Simulation summary

With r2SCAN, we obtain for orthorhombic Cu2Ag2Au7 (space group Imm2) a ρλ along the worst axis of 12.6 ×10⁻¹⁶ Ω m². With r2SCAN, we obtain for orthorhombic Li2Ga (space group Cmcm) a ρλ along the worst axis of 22.9 ×10⁻¹⁶ Ω m². Calculations on tetragonal Ti2VRu3 (space group P4/mmm) with r2SCAN yield a ρλ along the worst axis of 34.2 ×10⁻¹⁶ Ω m². With r2SCAN, we obtain for Na2Pt3Ga (space group R-3m) a ρλ along the worst axis of 17.5 ×10⁻¹⁶ Ω m². Calculations on tetragonal CaPt2Au4 (space group I4/mmm) with r2SCAN yield a ρλ along the worst axis of 23.7 ×10⁻¹⁶ Ω m². With r2SCAN, we obtain for orthorhombic Mn2Pd7Au2 (space group Imm2) a ρλ along the worst axis of 23.0 ×10⁻¹⁶ Ω m². Calculations on orthorhombic Zr2AlB2 (space group Cmmm) with r2SCAN yield a ρλ along the worst axis of 28.0 ×10⁻¹⁶ Ω m². Calculations on Ni3Ga2Te2 (space group R-3m) with r2SCAN yield a ρλ along the worst axis of 36.1 ×10⁻¹⁶ Ω m². With r2SCAN, we obtain for tetragonal WIr3Ga2 (space group P4/mmm) a ρλ along the worst axis of 13.6 ×10⁻¹⁶ Ω m². With r2SCAN, we obtain for tetragonal CaRhAl5 (space group P4/mmm) a ρλ along the worst axis of 22.6 ×10⁻¹⁶ Ω m². Calculations on tetragonal VPt6Zn (space group P4/mmm) with r2SCAN yield a ρλ along the worst axis of 16.8 ×10⁻¹⁶ Ω m². With r2SCAN, we obtain for monoclinic RhCu5 (space group C2/m) a ρλ along the worst axis of 13.4 ×10⁻¹⁶ Ω m². With r2SCAN, we obtain for Pd3Pt3B2 (space group Cmcm) a ρλ along the worst axis of 15.4 ×10⁻¹⁶ Ω m². Calculations on Y2Sc4Au3C3 (space group C2/c) with r2SCAN yield a ρλ along the worst axis of 29.5 ×10⁻¹⁶ Ω m² and a degree of spin polarization of the current of -3 %. Calculations on monoclinic Cu7Ag (space group C2/m) with r2SCAN yield a ρλ along the worst axis of 8.16 ×10⁻¹⁶ Ω m². With r2SCAN, we obtain for tetragonal MnNiRhSn (space group I-4m2) a ρλ along the worst axis of 14.8 ×10⁻¹⁶ Ω m² and a degree of spin polarization of the current of 48 %. Calculations on monoclinic PtCu2 (space group C2/m) with r2SCAN yield a ρλ along the worst axis of 12.0 ×10⁻¹⁶ Ω m². With r2SCAN, we obtain for tetragonal YHfCo2 (space group P4/mmm) a ρλ along the worst axis of 13.9 ×10⁻¹⁶ Ω m² and a degree of spin polarization of the current of 45 %. Calculations on hexagonal Ni6ZnSb (space group P-6m2) with r2SCAN yield a ρλ along the worst axis of 25.4 ×10⁻¹⁶ Ω m². With r2SCAN, we obtain for monoclinic Zr6Sb2N (space group C2/m) a ρλ along the worst axis of 48.2 ×10⁻¹⁶ Ω m². With r2SCAN, we obtain for Hf4GaC3 (space group P63/mmc) a ρλ along the worst axis of 106 ×10⁻¹⁶ Ω m². With r2SCAN, we obtain for Sr2Ag3In4Ge (space group P-4m2) a ρλ along the worst axis of 31.5 ×10⁻¹⁶ Ω m². With r2SCAN, we obtain for Ir2ZnGa2 (space group P4/mbm) a ρλ along the worst axis of 15.9 ×10⁻¹⁶ Ω m². With r2SCAN+rVV10, we obtain for monoclinic Fr2Cr3Se6 (space group C2/m) a ρλ along the worst axis of 271 ×10⁻¹⁶ Ω m² and a degree of spin polarization of the current of 45 %.